{"formula": "aluminum nitride (AlN)", "case": "substitutional vanadium on the Al site, charge 0, spin 1, about C3v symmetry, nucleus: N with 3 Al at 1.87 to 1.89 Å and 1 V at 1.97 Å, 1.97 Å from the atom with the most spin, mean of 3 alike", "xc": "PBEsol on HSE06 geometries", "isotropic ¹⁴N hyperfine coupling a [MHz]": -2.92, "axial ¹⁴N hyperfine coupling b (A∥ = a + 2b) [MHz]": -0.45, "quadrupole coupling eQVzz/h of ¹⁴N [MHz]": -0.08, "net spin on the atom (in its Voronoi cell) [electrons]": 0.026}
{"formula": "gallium nitride (GaN)", "case": "Mo at an interstitial site, charge +1, spin 1/2, about C3v symmetry, nucleus: N with 4 Ga at 1.93 to 2.07 Å and 1 Mo at 2.36 Å, 2.36 Å from the atom with the most spin, mean of 3 alike", "xc": "PBEsol on HSE06 geometries", "isotropic ¹⁴N hyperfine coupling a [MHz]": -2.28, "axial ¹⁴N hyperfine coupling b (A∥ = a + 2b) [MHz]": 0.52, "quadrupole coupling eQVzz/h of ¹⁴N [MHz]": 0.60, "net spin on the atom (in its Voronoi cell) [electrons]": 0.011}
{"formula": "h-BN", "sg": "P6_3/mmc", "case": "C–vacancy defect pair (C_N–Vac_B), at the measured lattice, charge -1, spin 1/2, about C1 symmetry, nucleus: N with 2 B at 1.47 to 1.59 Å and 1 C at 1.59 Å, 1.59 Å from the atom with the most spin", "xc": "DFT-HSE06", "remark": "a lower, rearranged state exists", "isotropic ¹⁴N hyperfine coupling a [MHz]": -2.34, "axial ¹⁴N hyperfine coupling b (A∥ = a + 2b) [MHz]": 3.46, "quadrupole coupling eQVzz/h of ¹⁴N [MHz]": 3.49, "field-gradient asymmetry η": 0.24, "net spin on the atom (in its Voronoi cell) [electrons]": 0.049, "net s spin on the atom (in its PAW sphere) [electrons]": -0.001}